## initially bare monoclinic HfO2(-111), after adsorbing 3.1 HCl per nm², reaction HCl(g) → HCl(surface, split or whole), 1.31 nm² cell
HSE06//r2SCAN+rVV10 results
remark: not checked against measurements; a rebuilt layer, which a real surface needn't reach
mean reaction energy (from zero up to this coverage): -1.68 eV
mean reaction energy (from 1.5 per nm² up to this coverage): -1.53 eV